Simulation summary

NaSr$_2$InSn$_2$ in Pmc2$_1$, non-spin-polarized
functional: PBE
mass density: 4.79 g/cm3
atomization energy per atom: 2.67 eV atom⁻¹
D(E$_F$): 0.21 per eV per atom

nickel trifluoride in C2/c
functional: r2SCAN+U
average volume per atom: 11 A^3/atom

LuSBr in Pmmn
functional: r2SCANh
total magnetic moment per atom: 0.0 μB/atom

Na$_3$Zn$_2$Bi$_3$ in Cmcm
functional: r2SCAN+rVV10
total magnetic moment per atom: 0.0 μB/atom